| Compound | Case | Theory | Remark | Result |
|---|---|---|---|---|
| α-cristobalite SiO2(101) with 4.9 single silanols per nm², after adding 4.9 HCl per nm² | one impact of a neutral 25 eV Ar atom, incident along the normal, aimed at a point 0.1 Å from the highest Si atom, on a line that passes 1.42 Å from Cl 2.3 Å above the top and 0.07 Å from H 0.8 Å above the top, slab at 0 K, depths below the host's highest atom, negative above it | r2SCAN molecular dynamics | one trajectory, not a mean | projectile–nearest-atom separation at 33.9 fs 1.92 Å; projectile–nearest-atom separation at 41.4 fs 1.77 Å; projectile–nearest-atom separation at 87.5 fs 2.59 Å; projectile–nearest-atom separation at 161.7 fs 2.52 Å; projectile–nearest-atom separation at 304.7 fs 3.23 Å; projectile–nearest-atom separation at 443.7 fs 2.88 Å |
| restructured amorphous Si3N4 with fluorine and NH | one impact of a neutral 50 eV Ar atom, incident at 75° from the normal, on a line that passes 1.95 Å from F 0.4 Å below the top and 1.99 Å from H 0.7 Å above the top, slab at 0 K, depths below the host's highest atom, negative above it | r2SCAN molecular dynamics | one trajectory, not a mean; a learned potential made the glass | projectile–nearest-atom separation at 0.8 fs 3.09 Å; projectile–nearest-atom separation at 5 fs 2.80 Å; projectile–nearest-atom separation at 9.2 fs 2.65 Å; projectile–nearest-atom separation at 13.4 fs 2.67 Å; projectile–nearest-atom separation at 17.6 fs 2.84 Å; projectile–nearest-atom separation at 21.8 fs 3.13 Å |